First-principles data

formula	space group	system	method	remark	result
titanium vanadium oxide TiV3O8	#21	-	r2SCAN	-	density of states within about 0.4 eV of the Fermi level 0.452 states/eV per atom; spin polarisation near the Fermi level 99.77 %; largest spin moment on one atom 1.153 μB
MoRuAl	I4mm	-	r2SCAN	-	density of states within about 0.2 eV of the Fermi level 0.489 states/eV per atom; mean Fermi velocity 4.587 10⁵ m/s
Co-Ni compound CoNi3	#166	(10-10)-oriented surface, 6.4 Å thick film	PBEsol	-	density of states within about 0.2 eV of the Fermi level 1.470 states/eV per atom; spin polarisation near the Fermi level -78.30 %; largest spin moment on one atom 1.899 μB
Cl3INV	-	S at the Cl position (site 3 of 3) in a sheet, 8.33% S substitution	optPBE-vdW	-	net spin moment of the cell 1 μB; largest spin moment on one atom 0.336 μB
Sn3GeSe4	P2/c	(110) surface, 10.5 Å film	rMS-RPBEl	-	electron affinity 3.47 eV
AlP3Si (001) surface	#62	6.1 Å thick film	PBEsol	-	surface energy 0.49 J/m²
CdZn3SnO6	R3m	neutral O vacancy (next to 4 Zn), 33-atom cell, from the pure elements	HSE06	doubtful: it includes the strain energy of another functional's geometry	formation energy 2.83 eV
titanium niobium silicide TiNbSi4	#12	(001)-oriented surface, 7.2 Å thick film	LDA	-	calculated band gap 0.00 eV
TiSnTe4	I-4	Al substituting for Sn, 1 in 5	PBEsol	-	substitution energy -0.17 eV
Rh-Ni-Cu-Zn compound RhNiCuZn	#216	(110)-oriented surface, 8.2 Å thick film	PBEsol	-	work function 4.92 eV
Ca-Y-Al compound Ca3YAl8	#156	Ti at the Ca position (next to 12 Al and 4 Ca), on 1 of 9 sublattice sites	PBEsol	-	density of states within about 0.4 eV of the Fermi level 0.549 states/eV per atom
Cs2NbBr2I4	C2/m	(110) surface, 20.4 Å film	PBEsol	-	surface energy 0.10 J/m²
calcium magnesium carbide Ca3MgC6	#6	-	r2SCAN	-	electron effective mass 0.81 electron masses
strontium palladium nickel arsenide Sr2PdNiAs4	#6	Pt at the Pd position, on 1 of 4 sublattice sites	r2SCAN	-	substitution energy -0.14 eV
Br2Se2Zr	#2	neutral Se interstitial, calculated in a cell of 30 atoms	r²SCAN+rVV10	-	calculated widest gap near the Fermi level 1.297 eV; calculated gap between filled and empty levels 1.297 eV
Au-Cu compound Au3Cu7	#12	(100)-oriented surface, 6.6 Å thick film	r²SCAN+SOC	doubtful: it includes the strain energy of another functional's geometry	surface energy 1.50 J/m²